## bare GaN(10-10) surface, surface Ga atom (bonded to 3 N, and to Cl of the adsorbate; 0.1 Å below the adsorbate-free surface's top heavy atom) beside reacted AlMe2Cl (split into CH3AlCl (on Ga and N) and CH3 (on Ga)), surface coverage 1.01 nm⁻²
r²SCAN on r²SCAN+rVV10 geometries results
remark: other products may be lower
Bader charge of Ga (ground state): 1.58 e
Bader charge of Ga (with the core hole, counting its charge): 1.86 e